Zr<sub>2</sub>Mn<sub>3</sub>Ru (#63) by r²SCAN => largest sphere-integrated spin magnetic moment 3.20 μB, min E(other magnetic orders) − min E(altermagnetic orders) -25 meV per magnetic atom